DFT results

We ran MACE-MPA-0 (machine-learned potential) on Cu4 Fe1 S4 (space group I-42m, #121) (uniaxial [001] strain of +3%) and found that its strain energy is 2.893 meV atom⁻¹ and its uniaxial tensile stress (negative in compression) is 1.873 GPa.

As measured, As2 S3 (amorphous) has a formation enthalpy of -66.9 kJ/mol (298.15 K). We ran MS0 on As2 S3 (space group C2/m, #12) (remark: doubtful: it includes the strain energy of another functional's geometry) and found that its formation energy is -0.08 eV per atom.